DFT results

When Ta4CP2N (space group P-3m1) (on the lattice of V4CP2N) is calculated with DFT (PBEsol), the electron-phonon resistivity at 300 K is 23 uOhm cm.
We ran rev-vdW-DF2 on TaIrAl (space group #74) (remark: doubtful: it includes the strain energy of another functional's geometry) and found that its formation energy from the elements is -0.6 eV/atom.
When LaAuZnSb2 (space group #156) is calculated with DFT (PBEsol), the C44 is 21.30 GPa, the Voigt-Reuss-Hill Poisson ratio ν_VRH is 0.300, the aggregate compressional wave velocity V_P is 3.449 km s⁻¹, the v_t (polycrystal) is 1.845 km s⁻¹ and the Debye characteristic temperature from elastic data is 204.9 K.
We ran r2SCAN meta-GGA on ordered Hf0.5Ti0.5Zn (space group #99) and found that its formation energy from the elements is -0.2 eV/atom.